Simulation summary

When CdCaSrTeO₆ [Cm] is calculated with PBEsol, the CBM effective mass is 0.39 m_e.
When Li2MgSnSe4 [I-4] is calculated with r2SCAN, the CBM effective mass is 0.35 m_e.
We ran SG4 on Rb2TlCO3F [P21/m] and found that its CBM effective mass is 0.94 m_e.
We ran r2SCAN+rVV10 on Al₂AgLiTe₂Se₂ [C2] and found that its CBM effective mass is 0.21 m_e.
When Cs2Rb2OBr2 [I4/mmm] is calculated with r2SCAN+D3(BJ)-ATM, the CBM effective mass is 0.40 m_e.
We ran r2SCAN on PbInScCl₆ [P312] and found that its CBM effective mass is 3.63 m_e.
When Sr₄SeS₂Te [Pmmm] is calculated with PBEsol (remark: doubtful), the CBM effective mass is 0.36 m_e.
When Al4InNPAs3 [Cm] is calculated with AM05, the CBM effective mass is 0.12 m_e.
We ran r2SCAN on CuScSiTe4 [I-4] and found that its CBM effective mass is 1.01 m_e.
When NbCsI₆ [R3̄m] is calculated with SCAN+rVV10, the CBM effective mass is 0.48 m_e.
We ran MS1 on Au₂Cs₄PAs [Amm2] and found that its CBM effective mass is 0.47 m_e.
When Cu₂NaKSe₂ [P3̄m1] is calculated with WC (remark: doubtful: the gap is so narrow that the bands may be inverted), the CBM effective mass is 0.06 m_e.